[r2SCAN meta-GGA] potassium trifluoroberyllate (P212121): formation energy = -3.4 eV per atom
[r2SCAN meta-GGA] Nb3Pd intermetallic (Cmmm): volume per atom = 17 A^3/atom